Zr2PdAl3 (space group R-3m) was studied in DFT (r2SCAN), where its net magnetization equals 0.20 T and its spin polarisation P(EF) equals -8 %.